ZrO$_{2}$(001) (monoclinic, clean surface), reacted EtOH (split into C2H5O (on Zr) and H (on O)), adsorption density 0.93 nm⁻²; r2SCAN on r2SCAN+rVV10 geometries (remark: the surface is metastable, as it has a lower form; other products may be lower); adsorbate-induced vacuum level shift relative to the adsorbate-free surface: -0.25 eV
aqueous cleavage of the Si-O bond of Si(OSi(OH)3)2F-OSi(OH)3 (a cluster model of SiO2) by OH⁻, with 3 extra explicit water molecules and 1 M etchant, via an associative route; ωB97M-V/SMD//B3LYP-D4 (remark: this method missed its lab check; no saddle was found, so a constrained structure stands in for it); ΔG‡(TS1) vs. separated reactants (Si–O formation, 25 °C): 3.8 kJ mol⁻¹
a-In-Zn-O (In:Zn = 2:1) containing an O_i defect, where at net charge 0 the defect is a peroxide dumbbell, its two O ends bound to In at 2.21/2.37 Å and 2.18/2.18 Å respectively; HSE06 (remark: a learned potential made the glass; not checked against measurements, and a related check on crystals missed; one site in one model; includes a lasting rearrangement of the glass); trap level E$_{t}$ − E$_{v}$ (−2/0): 1.36 eV
combined attack of HF and H$_{3}$O⁺ on an In(NH$_{2}$)$_{2}$(NH$_{3}$)-NHIn(NH$_{2}$)$_{2}$(NH$_{3}$) cluster representing InN with In–N bond rupture in aqueous medium, 3 additional explicit water molecules, 1 M preassociated etchant, incoming ligand binds to the metal first; ωB97M-V/SMD//B3LYP-D4 (remark: this method missed its lab check; the metal has fewer neighbors than in many solids, so may react far more easily than its film; the metal may hold too few waters; ωB97M-V's barriers on metals are below measured ones; forms with a further bridge, which can be much lower, were left out); Δ‡G at 25 °C (greatest increase from the reactants or any preceding local minimum): 85.6 kJ mol⁻¹; log₁₀(k$_{TST}$/s⁻¹) per bond (25 °C, [preassociated etchant] = 1 M): -2.2
clean ZrN(100) surface, ordered monolayer of the carboxylic acid C11H5F17O2 (R-COOH → RCOO* + ½ H2, R = 1H,1H,2H,2H-perfluorodecyl), 2.73 molecules/nm², 2 per cell; BEEF-vdW on rev-vdW-DF2 geometries (remark: not checked against measurements); ΔE$_{rxn}$ per molecule (vs uncoated surface + gas, negative if favourable): -3.55 eV; work function of the surface without the monolayer: 2.71 eV
CHCHO on the (100) surface of rhodium; RPBE//rev-vdW-DF2 (remark: the same calculation in rev-vdW-DF2 missed its lab check); formation energy taking CH$_{4}$(g), H$_{2}$O(g) and H$_{2}$(g) as reference states: 2.93 eV
Si$_{2}$H$_{6}$ adsorbed on (111)-oriented, Ni/Si-terminated NiSi after prior adsorption of 6.9 Cl atoms per nm², supercell area of 1.16 nm²; rev-vdW-DF2 (remark: this method missed its lab check on clean surfaces); adsorption energy, with more negative values meaning stronger binding: -0.47 eV
In-site Cu with added H close to the a-HfO$_{2}$/a-In$_{2}$O$_{3}$ interface, 3.2 angstroms inside the In$_{2}$O$_{3}$ (amorphous) from interface 1; HSE06 (remark: one site in one model; its depth differs with its charge); spin-only total magnetic moment of the supercell, charge state 0: 1 Bohr magnetons; max. Hirshfeld spin per atom (Cu, q = 0): 0.72 Bohr magnetons
Ga–P bond cleavage in Ga(OH)$_{2}$(H$_{2}$O)-PH$_{2}$ (a cluster model of GaP) by H$_{3}$PO$_{4}$ in aqueous solution, 4 additional explicit waters, etchant concentration 1 mol/L, via initial coordination of the entering group to the metal; ωB97M-V/C-PCM//B3LYP-D4 (remark: this method missed its lab check; the change with temperature is unreliable; the metal has fewer neighbors than in many solids, so may react far more easily than its film; the metal may hold too few waters; ωB97M-V's barriers on metals are below measured ones); common logarithm of the transition-state theory (TST) rate per bond per second in 1 molar etchant at 80 °C: 2.5; common logarithm of the transition-state theory (TST) rate per bond per second in 1 molar etchant at 160 °C: 4.4
Zn$_{4}$SeS$_{3}$ (space group #215), B$_\text{Se}$ defect, chemically ordered alloy; HSE06 (remark: a charge may not be stable; an unsure finite-size correction; the host's gap may be too narrow); trap level E$_{t}$ − E$_{v}$ (+3/+5): 0.11 eV; trap depth E$_{c}$ − E$_{t}$ (+3/+5): 2.93 eV
(110) face of W carrying half a monolayer of O adatoms in threefold hollows with 2×1 periodicity, following adsorptive uptake of 21.2 F per nm², 1.13 nm² supercell; r2SCAN+rVV10 (remark: a rebuilt layer, which a real surface needn't reach); q_W from Bader analysis before modification, averaged over surface W that will bond to 1 added F: 0.46 e; mean QTAIM (Bader) atomic charge of surface W in the modified surface, 1 added F attached: 0.76 e; mean back-bond length before the modification step for surface tungsten that takes up 1 added F (only bonds to oxygen and tungsten that remain intact): 2.607 angstrom; bond distance averaged over the intact back bonds from surface W carrying 1 added F to its O and W neighbors, after modification: 2.598 angstrom
gaseous Cr(CO)4(NCMe), name: (acetonitrile)tetracarbonylchromium; binary-encounter-Bethe (BEB) theory on Hartree-Fock orbitals with an ωB97M-V threshold (remark: not checked against measurements; its ionization threshold is unsure); total ionisation cross section σ$_{ion}$ for 8 eV electrons: 0.322 Å²; total ionisation cross section σ$_{ion}$ for 10 eV electrons: 1.09 Å²; total ionisation cross section σ$_{ion}$ for 12 eV electrons: 1.79 Å²; total ionisation cross section σ$_{ion}$ for 15 eV electrons: 2.69 Å²; total ionisation cross section σ$_{ion}$ for 20 eV electrons: 5.74 Å²; total ionisation cross section σ$_{ion}$ for 30 eV electrons: 12.1 Å²